Relaxed structures from a DFT study of a free-standing (100) film of 8 cation layers cut from tetragonal (P42/nmc) ZrO2; indexed on a 3.6 × 3.6 × 5.2 Å cell, with 3 H2O taken up on each face per 37 Å² cell

They can include metastable forms, forms that only their symmetry keeps from distorting, and reference structures, such as a clean host or a free molecule. Many lattices were held, and may come from another functional. Learned potentials proposed many of the starting structures, and made any amorphous part.

A film (12 H, 38 O and 16 Zr atoms), relaxed in r2SCAN+rVV10:
66
Lattice="5.2038 0 0 0 7.1895 0 0 0 31.8" pbc="T T F"
H 0.388 0.338 7.013
H 2.74 3.462 6.998
O 4.696 0.686 7.126
H 3.162 7.072 7.211
H 2.356 5.72 7.514
O 2.303 6.725 7.568
O 2.495 4.045 7.721
H 4.732 1.2 7.954
H 4.543 5.624 8.701
O 1.1 1.733 9.476
O 3.621 1.739 9.544
O 4.059 5.757 9.521
Zr 2.261 3.422 9.677
Zr 2.303 0.01 9.814
O 1.417 5.337 9.83
Zr 4.886 1.775 11.147
O 3.552 3.697 11.285
O 0.894 0.084 11.43
O 0.918 3.446 11.435
Zr 5.129 5.359 11.384
O 3.514 7.152 11.463
O 4.167 1.869 13.124
O 1.489 5.384 13.092
Zr 2.572 3.582 13.23
O 4.098 5.341 13.23
Zr 2.542 7.172 13.304
O 1.613 1.779 13.396
Zr 0.008 1.799 14.916
O 3.651 0.03 15
O 1.049 3.634 14.961
O 3.657 3.553 15.013
Zr 5.183 5.381 14.982
O 1.039 7.137 15.028
O 1.596 1.836 16.77
O 4.188 1.755 16.798
Zr 2.656 3.591 16.815
O 1.587 5.339 16.838
O 4.183 5.419 16.784
Zr 2.624 7.175 16.881
O 1.018 0.005 18.402
Zr 0.089 1.802 18.496
O 3.738 3.632 18.569
Zr 0.061 5.392 18.568
O 1.143 3.589 18.706
O 3.667 7.104 18.674
O 4.315 1.821 20.336
O 1.731 1.698 20.367
Zr 2.703 3.613 20.413
O 1.711 5.525 20.363
O 4.281 5.276 20.512
Zr 2.945 0.008 20.65
Zr 0.324 1.772 21.984
O 1.211 3.634 21.966
Zr 0.367 5.549 22.121
O 1.527 0.049 22.32
O 4.21 0.044 22.254
O 3.774 3.219 22.278
H 3.287 3.348 23.097
H 3.11 0.582 23.842
O 0.142 4.927 24.078
O 0.329 2.247 24.229
H 0.278 3.253 24.284
H 4.675 1.901 24.588
O 3.142 1.098 24.67
H 2.246 1.445 24.781
H 5.105 5.51 24.802

A film (12 H, 38 O and 16 Zr atoms), relaxed in r2SCAN+rVV10:
66
Lattice="5.2038 0 0 0 7.1895 0 0 0 31.9" pbc="T T F"
O 5.015 5.383 7.039
H 1.944 6.614 7.001
H 4.5 4.552 7.091
H 4.319 6.061 7.133
H 3.048 2.502 7.201
O 2.612 7.053 7.539
O 3.356 3.218 7.766
H 4.743 1.358 8.443
H 0.729 5.223 8.436
O 4.54 0.914 9.273
O 1.3 5.154 9.255
Zr 2.737 3.598 9.647
Zr 2.711 7.031 9.55
O 1.809 1.762 9.789
O 3.852 5.361 9.834
O 4.224 3.184 10.992
Zr 0.28 1.601 11.191
O 1.436 6.816 11.213
Zr 0.021 5.251 11.359
O 1.514 3.732 11.489
O 4.043 0.096 11.568
O 3.899 5.065 12.931
O 1.293 1.543 12.994
Zr 2.672 7.126 13.135
Zr 2.535 3.521 13.307
O 3.804 1.906 13.445
O 1.308 5.508 13.415
O 1.188 3.385 14.841
O 3.881 6.925 14.811
Zr 5.135 1.737 14.985
Zr 0.041 5.368 15.045
O 1.257 0.164 15.232
O 3.819 3.808 15.225
O 3.968 1.59 16.678
O 1.323 5.226 16.674
Zr 2.547 0.027 16.855
Zr 2.658 3.658 16.923
O 1.394 2.013 17.056
O 3.905 5.656 17.097
O 3.987 3.486 18.465
O 1.28 7.079 18.483
Zr 0.056 1.873 18.599
Zr 5.128 5.459 18.764
O 1.299 3.85 18.909
O 3.896 0.332 18.971
O 3.762 5.301 20.335
O 1.084 1.66 20.413
Zr 2.579 0.144 20.546
Zr 2.324 3.794 20.707
O 1.165 5.769 20.687
O 3.58 2.209 20.915
O 3.955 0.033 22.069
O 0.794 3.632 22.11
Zr 5.07 1.796 22.257
Zr 5.096 5.552 22.351
O 1.304 0.24 22.647
O 3.266 4.481 22.628
H 1.876 0.171 23.465
H 3.063 4.034 23.456
O 4.454 2.178 24.139
O 5.198 5.526 24.362
H 4.762 2.896 24.703
H 3.309 0.841 24.813
H 3.49 6.522 24.767
O 2.795 0.01 24.862
H 0.664 5.964 24.899
